Computed values

gaseous c-C4F6, name: hexafluorocyclobutene by G0W0@ωB97X-D3(BJ)//ωB97X-D3(BJ) → binding energy of occupied level 7, counted from the highest, with levels of like energy grouped 16.8 eV, binding energy of occupied level 8, counted from the highest, with levels of like energy grouped 17.4 eV, binding energy of occupied level 9, counted from the highest, with levels of like energy grouped 17.8 eV, binding energy of occupied level 10, counted from the highest, with levels of like energy grouped 18.4 eV, binding energy of occupied level 11, counted from the highest, with levels of like energy grouped 19.4 eV, binding energy of occupied level 12, counted from the highest, with levels of like energy grouped 19.5 eV
gaseous Hf(NCO)3, name: tris(isocyanato)hafnium by G0W0@ωB97X-D3(BJ)//ωB97X-D3(BJ) (remark: not checked against measurements) → binding energy of occupied level 7, counted from the highest, with levels of like energy grouped 17.1 eV, binding energy of occupied level 8, counted from the highest, with levels of like energy grouped 17.9 eV, binding energy of occupied level 9, counted from the highest, with levels of like energy grouped 18.2 eV, binding energy of occupied level 10, counted from the highest, with levels of like energy grouped 28.7 eV, binding energy of occupied level 11, counted from the highest, with levels of like energy grouped 34.3 eV
gaseous Ni(OAc)2, name: bis(acetato)nickel by G0W0@ωB97X-D3(BJ)//ωB97X-D3(BJ) (remark: not checked against measurements; a ground state's spin is unsure) → binding energy of occupied level 7, counted from the highest, with levels of like energy grouped 11.6 eV, binding energy of occupied level 8, counted from the highest, with levels of like energy grouped 12.0 eV, binding energy of occupied level 9, counted from the highest, with levels of like energy grouped 12.3 eV, binding energy of occupied level 10, counted from the highest, with levels of like energy grouped 12.5 eV, binding energy of occupied level 11, counted from the highest, with levels of like energy grouped 12.7 eV, binding energy of occupied level 12, counted from the highest, with levels of like energy grouped 13.1 eV
gaseous Si(NHtBu), name: (tert-butylamido)silicon by G0W0@ωB97X-D3(BJ)//ωB97X-D3(BJ) (remark: not checked against measurements) → binding energy of occupied level 7, counted from the highest, with levels of like energy grouped 13.4 eV, binding energy of occupied level 8, counted from the highest, with levels of like energy grouped 13.4 eV, binding energy of occupied level 9, counted from the highest, with levels of like energy grouped 13.8 eV, binding energy of occupied level 10, counted from the highest, with levels of like energy grouped 14.2 eV, binding energy of occupied level 11, counted from the highest, with levels of like energy grouped 15.0 eV, binding energy of occupied level 12, counted from the highest, with levels of like energy grouped 15.5 eV
gaseous CoMe(CO)2, name: dicarbonyl(methyl)cobalt by G0W0@ωB97X-D3(BJ)//ωB97X-D3(BJ) (remark: not checked against measurements) → binding energy of occupied level 7, counted from the highest, with levels of like energy grouped 10.1 eV, binding energy of occupied level 8, counted from the highest, with levels of like energy grouped 10.2 eV, binding energy of occupied level 9, counted from the highest, with levels of like energy grouped 10.5 eV, binding energy of occupied level 10, counted from the highest, with levels of like energy grouped 11.0 eV, binding energy of occupied level 11, counted from the highest, with levels of like energy grouped 12.7 eV, binding energy of occupied level 12, counted from the highest, with levels of like energy grouped 12.8 eV
gaseous RuCl3(OH), name: trichloro(hydroxo)ruthenium by G0W0@ωB97X-D3(BJ)//ωB97X-D3(BJ) (remark: not checked against measurements) → binding energy of occupied level 7, counted from the highest, with levels of like energy grouped 13.2 eV, binding energy of occupied level 8, counted from the highest, with levels of like energy grouped 13.2 eV, binding energy of occupied level 9, counted from the highest, with levels of like energy grouped 14.0 eV, binding energy of occupied level 10, counted from the highest, with levels of like energy grouped 14.4 eV, binding energy of occupied level 11, counted from the highest, with levels of like energy grouped 14.9 eV, binding energy of occupied level 12, counted from the highest, with levels of like energy grouped 15.0 eV
gaseous BO2, name: boron dioxide by G0W0@ωB97X-D3(BJ)//ωB97X-D3(BJ) (remark: not checked against measurements) → binding energy of occupied level 7, counted from the highest, with levels of like energy grouped 16.1 eV, binding energy of occupied level 8, counted from the highest, with levels of like energy grouped 16.3 eV, binding energy of occupied level 9, counted from the highest, with levels of like energy grouped 16.7 eV, binding energy of occupied level 10, counted from the highest, with levels of like energy grouped 17.3 eV, binding energy of occupied level 11, counted from the highest, with levels of like energy grouped 31.6 eV, binding energy of occupied level 12, counted from the highest, with levels of like energy grouped 32.7 eV
gaseous Cu(O2CH)2, name: bis(formato)copper by G0W0@ωB97X-D3(BJ)//ωB97X-D3(BJ) (remark: not checked against measurements) → binding energy of occupied level 7, counted from the highest, with levels of like energy grouped 12.5 eV, binding energy of occupied level 8, counted from the highest, with levels of like energy grouped 12.5 eV, binding energy of occupied level 9, counted from the highest, with levels of like energy grouped 12.6 eV, binding energy of occupied level 10, counted from the highest, with levels of like energy grouped 13.0 eV, binding energy of occupied level 11, counted from the highest, with levels of like energy grouped 13.0 eV, binding energy of occupied level 12, counted from the highest, with levels of like energy grouped 13.7 eV
gaseous Rh(OH)2, name: dihydroxorhodium by G0W0@ωB97X-D3(BJ)//ωB97X-D3(BJ) (remark: not checked against measurements) → binding energy of occupied level 7, counted from the highest, with levels of like energy grouped 11.8 eV, binding energy of occupied level 8, counted from the highest, with levels of like energy grouped 12.0 eV, binding energy of occupied level 9, counted from the highest, with levels of like energy grouped 12.5 eV, binding energy of occupied level 10, counted from the highest, with levels of like energy grouped 13.0 eV, binding energy of occupied level 11, counted from the highest, with levels of like energy grouped 13.5 eV, binding energy of occupied level 12, counted from the highest, with levels of like energy grouped 14.0 eV
gaseous HfF4(CO), name: carbonyltetrafluorohafnium by G0W0@ωB97X-D3(BJ)//ωB97X-D3(BJ) (remark: not checked against measurements) → binding energy of occupied level 7, counted from the highest, with levels of like energy grouped 21.1 eV, binding energy of occupied level 8, counted from the highest, with levels of like energy grouped 35.9 eV, binding energy of occupied level 9, counted from the highest, with levels of like energy grouped 36.5 eV, binding energy of occupied level 10, counted from the highest, with levels of like energy grouped 37.1 eV
gaseous MoCl4(PMe3), name: tetrachloro(trimethylphosphine)molybdenum by G0W0@ωB97X-D3(BJ)//ωB97X-D3(BJ) (remark: not checked against measurements) → binding energy of occupied level 7, counted from the highest, with levels of like energy grouped 12.4 eV, binding energy of occupied level 8, counted from the highest, with levels of like energy grouped 12.7 eV, binding energy of occupied level 9, counted from the highest, with levels of like energy grouped 12.8 eV, binding energy of occupied level 10, counted from the highest, with levels of like energy grouped 13.1 eV, binding energy of occupied level 11, counted from the highest, with levels of like energy grouped 13.4 eV, binding energy of occupied level 12, counted from the highest, with levels of like energy grouped 13.5 eV
gaseous NMe2, name: dimethylaminyl radical by G0W0@ωB97X-D3(BJ)//ωB97X-D3(BJ) (remark: not checked against measurements) → binding energy of occupied level 7, counted from the highest, with levels of like energy grouped 15.5 eV, binding energy of occupied level 8, counted from the highest, with levels of like energy grouped 15.6 eV, binding energy of occupied level 9, counted from the highest, with levels of like energy grouped 16.0 eV, binding energy of occupied level 10, counted from the highest, with levels of like energy grouped 16.4 eV, binding energy of occupied level 11, counted from the highest, with levels of like energy grouped 19.8 eV, binding energy of occupied level 12, counted from the highest, with levels of like energy grouped 20.4 eV
gaseous WFCl3, name: trichlorofluorotungsten by G0W0@ωB97X-D3(BJ)//ωB97X-D3(BJ) (remark: not checked against measurements) → binding energy of occupied level 7, counted from the highest, with levels of like energy grouped 14.1 eV, binding energy of occupied level 8, counted from the highest, with levels of like energy grouped 14.4 eV, binding energy of occupied level 9, counted from the highest, with levels of like energy grouped 16.0 eV, binding energy of occupied level 10, counted from the highest, with levels of like energy grouped 16.3 eV, binding energy of occupied level 11, counted from the highest, with levels of like energy grouped 16.9 eV, binding energy of occupied level 12, counted from the highest, with levels of like energy grouped 25.2 eV
gaseous MoBr(CO), name: bromo(carbonyl)molybdenum by G0W0@ωB97X-D3(BJ)//ωB97X-D3(BJ) (remark: not checked against measurements) → binding energy of occupied level 7, counted from the highest, with levels of like energy grouped 11.2 eV, binding energy of occupied level 8, counted from the highest, with levels of like energy grouped 15.8 eV, binding energy of occupied level 9, counted from the highest, with levels of like energy grouped 16.4 eV, binding energy of occupied level 10, counted from the highest, with levels of like energy grouped 16.7 eV, binding energy of occupied level 11, counted from the highest, with levels of like energy grouped 17.1 eV, binding energy of occupied level 12, counted from the highest, with levels of like energy grouped 19.9 eV
gaseous Mo(NtBu)2(NMe2), name: bis(tert-butylimido)(dimethylamido)molybdenum by G0W0@ωB97X-D3(BJ)//ωB97X-D3(BJ) (remark: not checked against measurements) → binding energy of occupied level 7, counted from the highest, with levels of like energy grouped 11.8 eV, binding energy of occupied level 8, counted from the highest, with levels of like energy grouped 12.0 eV, binding energy of occupied level 9, counted from the highest, with levels of like energy grouped 12.2 eV, binding energy of occupied level 10, counted from the highest, with levels of like energy grouped 12.6 eV, binding energy of occupied level 11, counted from the highest, with levels of like energy grouped 12.9 eV, binding energy of occupied level 12, counted from the highest, with levels of like energy grouped 13.1 eV
gaseous PMe3, name: trimethylphosphine by G0W0@ωB97X-D3(BJ)//ωB97X-D3(BJ) → binding energy of occupied level 7, counted from the highest, with levels of like energy grouped 17.6 eV